Calculated properties

HSE06 gives AgAuCs2 in Fm-3m a calculated energy gap of 0.2 eV.
r²SCAN+D4 gives Ge2SbTe2 in Cm a net spin moment of 0.0 μ_B/atom.
HSE06 predicts that Fe3O4 in Imma has a calculated energy gap of 0.8 eV.
PBE gives Pt2Ti in P6422 a volume per atom of 16 Å³/atom.
r²SCANh predicts that O6PoRa2Ti in Fm-3m has a net spin moment of 0.0 μ_B/atom.
PBE gives Li2MnO2 in Immm a mass density of 3.35 g/cm3 and a cohesive energy of the solid of 4.39 eV/atom.
HSE06 predicts that LiLuSe2 in R-3m has a calculated energy gap of 2.5 eV.
PBEsol+DMFT at 600 K with a fixed double counting predicts that LiFe2Ni6Ge4 in P6/mmm (double counting: fixed, kelvin: 600) has a DMFT magnetic-ion character of the band-edge states (lesser of the two edge values, 0 if there is no gap or a broad band defines it) of 0.0 %.
r2SCAN gives RbZnP3O9 in R3 a calculated direct band gap of 5.67 eV.
r2SCAN gives BN3OSi2 in P61 a volume per atom of 10 Å³/atom.
r2SCAN gives Al2CrS4 in I-4 an E_form of -1.1 eV/atom.
PBE predicts that As2Na2Si in Ibam has a mass density of 3.02 g/cm3 and a cohesive energy of the solid of 2.90 eV/atom.
r²SCAN+rVV10 predicts that ClCsI2Sr in Pnma has a volume per atom of 44 Å³/atom.
r2SCAN gives Gd2AuO3F in P3m1 a net spin moment of 0.0 μ_B/atom.
r²SCAN+rVV10 fit to orders, Monte Carlo gives As2MnZn2 in Pmmn (transition: Néel) a Néel temperature from energy mapping of 425 K.
r²SCAN+rVV10 predicts that AgCsF4Pd in I-4m2 has a volume per atom of 21 Å³/atom.
HSE06 gives Cl3Lu2N in P21/m a net spin moment of 0.0 μ_B/atom.
r²SCAN+rVV10 gives Ba2Br6Sr in P-3 a mass density of 4.68 g/cm3 and a cohesive energy of the solid of 4.20 eV/atom.
r2SCAN predicts that TlOF in R-3m has a volume per atom of 13 Å³/atom.
r2SCAN predicts that F6MgZr in Fm-3m has a mass density of 3.01 g/cm3, an energy above the lowest-energy combination of other phases of -2 meV atom⁻¹ and a cohesive energy of the solid of 5.54 eV/atom.
r2SCAN predicts that NaPS2Se in P21 has a mass density of 2.59 g/cm3, an energy above the lowest-energy combination of other phases of 15 meV atom⁻¹ and a cohesive energy of the solid of 3.22 eV/atom.
r²SCAN+rVV10 predicts that BeGaO6Re in P21 has an E_form of -2.1 eV/atom.
PBE predicts that Be12Cu5Y2 in R3m has a volume per atom of 11 Å³/atom.
PBEsol gives BaKPtSb in Ama2 a mass density of 6.84 g/cm3 and a density of states at the Fermi level of 0.09 per eV per atom.
HSEsol gives CuLiO2 in P21/c a calculated energy gap of 2.8 eV.
r2SCAN predicts that CaGd2O4 in Fd-3m has a calculated direct band gap of 4.39 eV.
r2SCAN gives LaLuSe2Te in Cmcm a volume per atom of 29 Å³/atom.
r²SCAN+rVV10 gives F8H6Mg in P-3 a mass density of 2.10 g/cm3, an energy above the lowest-energy combination of other phases of 12 meV atom⁻¹ and a cohesive energy of the solid of 3.63 eV/atom.
r2SCAN gives BiCaCs in Pnma a net spin moment of 0.0 μ_B/atom.
the learned potential PET-MAD, at its own relaxed structure and not DFT's gives LuPd5Te2 in I4/mmm a MLIP-relaxed volume of 20.13 Å³/atom, a formation energy ΔE_f with structures relaxed and evaluated by a machine-learned interatomic potential of -0.537 eV/atom and a ML-potential decomposition energy (negative if stable, all structures relaxed with the same potential) of 162 meV atom⁻¹.
r2SCAN gives BCaCoMn3 in P6/mmm a maximum magnetic moment on an individual atom of 3.07 μ_B, a saturation magnetisation μ_0M_s of 1.47 T, an absolute DOS spin polarization at E_F of 13 % and an energy of the lowest non-ferromagnetic order relative to the ferromagnetic state of 60 meV per magnetic atom.
r2SCAN predicts that NaLu2RuO6 in P21/c has a mass density of 8.00 g/cm3, an energy above the lowest-energy combination of other phases of 25 meV atom⁻¹ and a cohesive energy of the solid of 5.92 eV/atom.